## Li4Cl3Br in Cmmm, -3% uniaxial strain along [100], other dimensions held
vdW-DF2 results
lowest zone-center optical phonon frequency (negative if imaginary): 91.04 cm^-1

## GeSiO4 in Cmmm
r2SCAN meta-GGA results
atomic volume: 8.5 Å^3/atom